Ti2V3C4 (C2/m), (31-2) surface
functional: r²SCAN
surface energy γ: 1.81 J/m²